Simulation summary

1. InGaZnO4 (amorphous, bare surface), surface Zn atom (bonded to 3 O; 3.0 Å below the surface's top heavy atom): HSE06 ΔSCF on r²SCAN+rVV10 geometries (remark: its lab check passed, but had no case like this; one small patch, and a learned potential made the glass; its calibration, in a metal, may not carry over) Zn 2p3/2 core-electron binding energy (CEBE) relative to vacuum after calibration to a single measured line 1027.62 eV
2. hydroxylated (0001) surface of wurtzite ZnO with 5.6 bridging OH groups per nm², surface Zn atom (bonded to 4 O, and to N of the adsorbate; 0.7 Å below the adsorbate-free surface's top heavy atom) beside the adsorbed product of the step O-H* + Sn(NMe2)4 → O-Sn(NMe2)3* + HNMe2, adsorption density 0.92 nm⁻²: HSE06 ΔSCF on r²SCAN+rVV10 geometries (remark: its lab check passed, but had no case like this; the slab has an unscreened polarization field; the slab's own field lowers the top's lines by roughly 0.2 eV against the substrate's; its calibration, in a metal, may not carry over; the product may have lower forms) Zn 2p3/2 core-electron binding energy (CEBE) from the adsorbate-free substrate's vacuum level on a scale anchored to one measured line 1024.20 eV
3. α-cristobalite SiO2(101) with 4.9 single silanols per nm², Zn atom (in C2H5Zn; bonded to C, and to O of the surface) of the adsorbed product of the step O-SiMe3* + ZnEt2 → O-ZnEt* + SiMe3Et (earlier: SiMe3(NMe2) binds at O-H and loses NMe2 as HNMe2), coverage 0.61 per nm²: r²SCAN ΔSCF on r²SCAN+rVV10 geometries (remark: its lab check passed, but had no case like this; its calibration, in a metal, may not carry over; the product may have lower forms) Zn 2p3/2 core-electron binding energy (CEBE) from the adsorbate-free substrate's vacuum level on a scale anchored to one measured line 1028.15 eV